Within r2SCAN, a Ga atom (with a share of the trapped electrons; neighbours O at 1.94, 1.94 and 2.23 Å; H at 1.76 Å; nearest metal Ga at 2.50 Å; 1.74 Å from the defect) at an O vacancy with one H 3.0 Å away (charge -1; as H on metal; the missing O was bonded to 2 Ga and 2 Zn; the metals nearest to the vacant site are Ga at 1.1 Å, Ga at 1.7 Å, Zn at 2.5 Å, Ga at 3.2 Å and Zn at 3.4 Å) in amorphous GaZnO_x (Ga/Zn = 2/1) (remark: such values missed their lab check; a learned potential made the glass; metals trap two of the electrons; includes a lasting rearrangement of the glass; the sign means little, as η is near 1) is found to have a C_Q (e²qQ/h) of ⁷¹Ga of -17.5 MHz and an EFG tensor asymmetry of 0.91.
A Ga atom (bonded to 4 O at 1.82 to 1.96 Å) in amorphous InGaO_x (In/Ga = 1/5) (defect-free, quenched sample 5) was studied in r2SCAN with semicore states (remark: such values missed their lab check; a learned potential made the glass), where its C_Q (e²qQ/h) of ⁷¹Ga equals 22.2 MHz.
Within LAK on r2SCAN geometries, a Ga atom (bonded to 4 O at 1.82 to 1.96 Å) in amorphous GaZnO_x (Ga/Zn = 5/1) (defect-free, quenched sample 4) (remark: such values missed their lab check; a learned potential made the glass) is found to have a C_Q (e²qQ/h) of ⁷¹Ga of 25.8 MHz.
A Ga atom (bonded to 4 O; 3.74 Å from the defect) at interstitial H (charge -1; as a hydroxyl; nearest metals Ga at 2.4 Å, In at 2.8 Å, Ga at 2.9 Å, Ga at 3.1 Å and Ga at 3.4 Å) in amorphous In-Ga oxide (In:Ga = 1:2) was studied in r2SCAN (remark: such values missed their lab check; a learned potential made the glass; metals trap two of the electrons, and in HSE06 such forms are almost never as stable as charge +1), where its C_Q (e²qQ/h) of ⁷¹Ga equals -11.3 MHz and its EFG tensor asymmetry equals 0.52.